Crystal; Symmetry; Functional; Volume per atom [Å^3/atom]
Rh₅Cr; Cmmm; PET-OMat-S (machine-learned potential); 13.7
CrHf₂N; Immm; DFT (LDA); 14.4